DFT results

Task: estimate the HSE06 on r²SCAN geometries result for an In atom (neighbours O at 2.10, 2.11 and 2.11 Å; nearest metal Zn at 2.74 Å; 2.06 Å from the defect) with the most spin in its sphere at an O vacancy holding one H (charge 0; as H on metal; the missing O was bonded to 2 In, 1 Ga and 1 Zn; nearest metals Zn at 1.6 Å, In at 2.1 Å, In at 2.7 Å, Ga at 3.2 Å and Zn at 3.5 Å) in amorphous InGaZnO4 of low density (5.53 g/cm³) (remark: not checked against measurements; a learned potential made the glass; this method's Ga and In couplings were 30 to 70% too small in two measured radicals; the isotropic part lacks core polarization; this form is never the stable one in HSE06).
Answer: isotropic hyperfine parameter a for In-115 5264 MHz, ¹¹⁵In A-tensor principal value (smallest by absolute value) 5157 MHz, A$_{mid}$(¹¹⁵In) (hyperfine principal value of intermediate magnitude) 5160 MHz and largest-magnitude principal value of the ¹¹⁵In hyperfine tensor 5474 MHz

Task: estimate the HSE06 on r²SCAN geometries result for an In atom (neighbours O at 2.10, 2.11, 2.12, 2.12 and 2.18 Å; nearest metal Zn at 2.98 Å; 4.72 Å from the defect) at an O vacancy (charge +1; the missing O was bonded to 4 Zn; nearest metals Zn at 1.8 Å, Zn at 1.9 Å, Zn at 2.0 Å, Zn at 3.0 Å and Zn at 3.3 Å) in amorphous In-Ga-Zn oxide (In:Ga:Zn = 1:1:4) (remark: not checked against measurements; a learned potential made the glass; it may ionize in a larger cell; this method's Ga and In couplings were 30 to 70% too small in two measured radicals; the isotropic part lacks core polarization; this form is never the stable one in HSE06).
Answer: isotropic hyperfine parameter a for In-115 170 MHz, ¹¹⁵In A-tensor principal value (smallest by absolute value) 168 MHz, A$_{mid}$(¹¹⁵In) (hyperfine principal value of intermediate magnitude) 169 MHz and largest-magnitude principal value of the ¹¹⁵In hyperfine tensor 172 MHz